First-principles data

The complex formed by a lithium dopant on a gallium site and a tin dopant on a gallium site in beta-gallium(III) oxide (C2/m, monoclinic) (charge +1, spin 1, on the Ga site with 4 O at a mean 1.84 Å and the Ga site with 6 O at a mean 2.00 Å, about Cs symmetry, nucleus: Sn with 6 O at 2.01 to 2.12 Å, part of the defect, 4.49 Å from the atom with the most spin) was studied in r2SCAN on HSE06 geometries (remark: the isotropic part lacks core polarization), where its a_iso(¹¹⁹Sn) equals 5.73 MHz and its axial component b of the tin-119 hyperfine tensor (A∥ = A_iso + 2b) equals -0.15 MHz.
The complex formed by a phosphorus dopant on a silicon site and a silicon vacancy in zircon (ZrSiO4) (charge -3, Cs symmetry) was studied in HSE06 at r2SCAN's lattice, where its interatomic distance d_P–O from the defect P, averaged over 4 adjacent O atoms equals 1.534 Å.
interstitial O near the interface of amorphous Al2O3 on amorphous InGaZnO4 (1.5 Å into the amorphous InGaZnO4 from interface 2, bonded to 1 In + 2 O at charge +2, bonded to 1 Al + 1 Ga + 1 In + 1 Zn at charge -2, Fermi level at the VBM of amorphous InGaZnO4, against O2 molecules) was studied in HSE06 (remark: one site in one model; not converged with the cell's size; not checked against measurements), where its ΔHf (q = +2) equals -1.25 eV.
Within rev-vdW-DF2//r2SCAN+rVV10, the etch step (*Ge)2GeF2 + Cl2(g) → (*Ge)GeClF2 + *GeCl (Cl2 breaking the Ge-Ge back bond; once the site has reacted with 1 F2) on Ge(111):F with one F per top Ge (1.25 nm² cell) (remark: not checked against measurements; an adsorbed atom starts beneath the surface) is found to have an initial-state adsorption energy E_ads (negative values indicate binding) of -0.20 eV and a ΔE_rxn (separated reactants → product, most favourable site found) of -1.62 eV.
Al-substituted Pbca Hf0.5Zr0.5O2 (antipolar orthorhombic), Al/(all cations) = 12.5%, compensating O vacancy site fraction = 3.12% (clamped to the polar phase's (111) plane at 0% biaxial strain, in its own lowest orientation, one quasi-random Hf14Zr14Al4O62 cell) was studied in HSE06 on r2SCAN+rVV10 geometries (remark: not checked against measurements; the polar phase is strongly distorted; a more distorted form of the stress-free polar phase is lower), where its relative energy with respect to the ferroelectric Pca2_1 film equals 9.9 meV per formula unit.
polar orthorhombic (Pca21) ZrO2 with Sc on 12.5% of the cation sites and compensating vacancies on 3.12% of the O sites ((111) film at 0% biaxial strain, one quasi-random Zr28Sc4O62 cell, single domain, axis 1 the long one and 3 along the polarization as counted from fluorite) was studied in r2SCAN (remark: not checked against measurements; the polar phase is strongly distorted; functionals disagree widely), where its d33,eff of a clamped film along the film normal equals 0.95 pm/V.
Within LAK with a full core hole on r2SCAN geometries, an O atom (neighbours Zn at 1.83 Å (which has 3 O), In at 2.15 Å (6 O), In at 2.20 Å (6 O)) in low-density amorphous InGaZnO4 (4.75 g/cm³) (defect-free, quenched sample 8, 1 eV broadening, energy scale calibrated to ZnO's measured peak) (remark: such values missed their lab check; a learned potential made the glass) is found to have an E_onset (O K-edge, σ = 0.25 Mb) of 530.34 eV, an E_centroid (O K-edge XAS, 528–548 eV) of 538.13 eV, a position of the 1st of 3 absorption peaks at the O K edge of 532.3 eV, an energy of the 2nd of 3 peaks in the O K-edge XANES of 537.4 eV and a photon energy at the 3rd of 3 O K-edge absorption maxima of 546.6 eV.
the aqueous reaction NH2OH + H16OSi10 (SMILES O[Si]12[SiH2][SiH]3[SiH2][SiH]([SiH2][SiH]([SiH2]3)[SiH2]1)[SiH2]2) → H19NO2Si10 (SMILES NO[Si]1(O)[SiH2][SiH]2[SiH2][SiH]([SiH3])[SiH2][SiH]([SiH2]2)[SiH2]1) (undissociated molecules at 1 mol/L in pure water, no explicit solvent) was studied in LC-ωPBE-D3(BJ)/SMD//B3LYP-D4 (remark: checked against only a few measurements), where its reaction free energy at 25 °C equals -34.2 kJ/mol.
Within r2SCAN on r2SCAN+rVV10 geometries, a C atom (in a molecule with no bond to the surface; bonded to 3 H and O; 3.7 Å above the adsorbate-free surface's top heavy atom; one of 3 alike) of intact adsorbed Hf(OMe)4 on Ru(0001) slab with H adatoms in threefold fcc sites at full monolayer coverage (coverage 0.99 per nm²) is found to have a C Bader charge (ground state) of 0.59 e.
interstitial silicon just below the tungsten (100) surface (1.2 Si atoms/nm², most stable site 2.15 to 4.3 Å deep) was studied in BEEF-vdW on rescaled rev-vdW-DF2 geometries (remark: the same calculation in rev-vdW-DF2 missed its lab check on pure metals; metastable, as a structure with a displaced host atom lies over 1 eV lower), where its absorption energy (Si taken from solid Si, negative if exothermic) equals 7.01 eV and its energy relative to adsorbed Si equals 9.14 eV.
Within HSE06 on r2SCAN geometries, an In atom (with a share of the trapped electrons; neighbours O at 2.11, 2.25 and 2.30 Å; nearest metal Zn at 2.88 Å; 2.44 Å from the defect) at interstitial H (charge -1; as a hydroxyl; nearest metals Zn at 2.3 Å, In at 2.4 Å, Zn at 2.5 Å, Zn at 2.6 Å and In at 3.1 Å) in a-InZnO (In:Zn = 1:2) (remark: such values missed their lab check, which had only other elements; a learned potential made the glass; it may ionize in a larger cell; metals trap two of the electrons, and in HSE06 such forms are almost never as stable as charge +1; includes a lasting rearrangement of the glass) is found to have a ¹¹⁵In quadrupolar coupling constant C_Q of -286 MHz and an electric field gradient asymmetry parameter of 0.58.
Within r2SCAN, an O atom (bonded to 1 Ga and 2 Zn; 3.82 Å from the defect) at an O vacancy (charge +2; the missing O was bonded to 1 Ga and 3 Zn; nearest metals Ga at 2.1 Å, Zn at 2.4 Å, Zn at 2.4 Å, Zn at 2.6 Å and Zn at 3.3 Å) in amorphous Ga-Zn oxide (Ga:Zn = 1:2) (remark: not checked against measurements; a learned potential made the glass; includes a lasting rearrangement of the glass; without the cell's charged background, about 0.2 eV higher per unit of positive charge; with the core hole its sign may differ) is found to have an initial-state chemical shift of the O 1s binding energy from its mean in the defect-free film of -0.48 eV and a change in the atom's initial-state O 1s binding energy on introducing the defect of 0.32 eV.
Within ωB97M-V/SMD//B3LYP-D4, the first intermediate in the aqueous cleavage of the Si-O bond of Si(OH)F2-OSiH3 (a cluster model of SiO2) by HF (1 further explicit water, etchant at 1 mol/L, associative path; at this point: adduct) is found to have a Si-O WBO (bond to leaving group) of 0.59, an IAO-derived charge of the silicon center of 2.01 e and a partial charge on the leaving oxygen from intrinsic atomic orbital analysis of -0.95 e.
Within HSE06, the complex formed by a titanium dopant on a zirconium site and an yttrium dopant on a zirconium site in m-zirconium dioxide (charge 0, spin 1/2, about C1 symmetry, nucleus: O with 3 Zr at 2.18 to 2.22 Å and 1 O at 2.33 Å, with the most spin) (remark: a lower, rearranged state exists) is found to have a smallest-magnitude principal value of the ¹⁷O hyperfine tensor of 59.7 MHz, an intermediate-magnitude principal value of the ¹⁷O hyperfine tensor of 60.3 MHz, an oxygen-17 hyperfine interaction tensor eigenvalue farthest from zero of -276 MHz and an A_iso^core(¹⁷O) of 96.5 MHz.
Within LAK ΔSCF on r2SCAN geometries, an O atom (neighbours Zn at 1.98 Å (which has 4 O), Zn at 1.98 Å (4 O), Zn at 2.07 Å (4 O), In at 2.17 Å (5 O); 2.45 Å from the defect) at an O vacancy holding one H (charge +1; as H on metal; the missing O was bonded to 2 In and 2 Zn; nearest metals In at 1.8 Å, In at 2.1 Å, Zn at 2.4 Å, Zn at 2.7 Å and Zn at 2.9 Å) in amorphous indium gallium zinc oxide with an atomic ratio of In:Ga:Zn = 5:1:6 (remark: not checked against measurements; a learned potential made the glass; includes a lasting rearrangement of the glass; without the cell's charged background, about 0.2 eV higher per unit of positive charge) is found to have a core-electron binding energy shift ΔCEBE of O 1s from the O mean in the defect-free film of 0.76 eV.
A scandium dopant on a hafnium site in ordered Hf0.5Zr0.5O2 (Pc, monoclinic) (net spin 2 μB at charge +1 and 1 μB at charge 0) was studied in HSE06 (remark: the same atoms are lower as another defect; the host itself traps this carrier about as well), where its charge-state transition level (0/+1) referenced to the VBM equals 0.51 eV and its charge-state transition level (0/+1) under the CBM equals 5.11 eV.
Interstitial H in rutile GeO2 (P42/mnm) (charge +1) was studied in PBEsol, where its on-site force constant of H along the softest direction equals 2.9 eV/Å², its on-site force constant of H along the intermediate principal axis equals 5.4 eV/Å² and its largest eigenvalue of the on-site force-constant matrix of H equals 30.9 eV/Å².
Within DD-PBE0 on HSE06 geometries, the complex formed by substitutional gold and an interstitial iron atom in diamond cubic silicon (charge +1, spin 1, about Cs symmetry, nucleus: Si with 4 Si at 2.34 to 2.36 Å, 5.93 Å from the atom with the most spin) (remark: may be spin-contaminated) is found to have a net spin within the atom's Voronoi cell of -0.024 electrons.
A surface Cu atom (bonded to 8 Cu, and to C and Al of the adsorbate; 0.1 Å above the adsorbate-free surface's top heavy atom) beside the adsorbed product of the step AlMe* → Al* + Me* (earlier: AlMe3 monomer dissociates at its bond to Me, then the fragment gives Me to the face) on bare Cu(111) (coverage 1.14 per nm²) was studied in r2SCAN on r2SCAN+rVV10 geometries (remark: the product may have lower forms), where its Cu Bader charge (ground state) equals -0.04 e and its Bader charge of Cu with the core hole (hole charge included) equals 0.49 e.
the Mn(SiH3)(CO)3 + CO dissociation channel of the isolated Mn(SiH3)(CO)4 molecule was studied in r2SCAN-D4//ωB97X-D3(BJ) (remark: not checked against measurements; the double hybrid and the other functionals disagree; a ground state's spin is unsure), where its bond cleavage energy at 0 K equals 2.00 eV.
The reaction Co* + 2 Cl* + 2 HNMe2(g) → Co(NMe2)2(g) + 2 HCl(g) at the added Co atom (originally bonded to 4 Cl) on CoCl2(10-14) + 1 CoCl2 unit (1.49 nm² cell) was studied in r2SCAN+rVV10 (remark: this method missed its lab check on which materials etch), where its ΔE_rxn per atom removed (overall reaction) equals 3.44 eV.
An O atom (bonded to 2 In and 2 Ga; 3.99 Å from the defect) at an O vacancy (charge 0; the missing O was bonded to 2 In and 2 Ga; nearest metals Ga at 1.7 Å, Ga at 1.8 Å, In at 2.0 Å, In at 2.4 Å and In at 3.5 Å) in amorphous In-Ga-Zn oxide (In:Ga:Zn = 3:2:1) was studied in r2SCAN (remark: not checked against measurements; a learned potential made the glass; includes a lasting rearrangement of the glass; with the core hole its sign may differ), where its initial-state chemical shift of the O 1s binding energy from its mean in the defect-free film equals 0.72 eV and its change in the atom's initial-state O 1s binding energy on introducing the defect equals 0.37 eV.
Al2Se2Te quintuple layer of α-In2Se3 type (Te-Al-Se-Al-Se from the top) (the polar form is the one with its fourfold metal below, uniform polarization reversal at fixed lattice, starting with the fourfold metal below and sixfold above, s is the path length over all atoms) was studied in r2SCAN+rVV10 (remark: not checked against measurements), where its central-anion displacement above the metal mid-height at s = 4.67 Å equals -0.37 Å.
An O atom (bonded to 3 Ga; 3.03 Å from the defect) at an O vacancy (charge 0; the missing O was bonded to 2 Ga and 1 Zn; nearest metals Ga at 1.5 Å, Ga at 1.6 Å, Zn at 2.3 Å, Zn at 3.3 Å and Ga at 3.6 Å) in a-GaZnO (Ga:Zn = 1:1) was studied in r2SCAN (remark: such values missed their lab check; a learned potential made the glass), where its ¹⁷O QCC (C_Q) equals 4.98 MHz and its electric field gradient asymmetry parameter equals 0.47.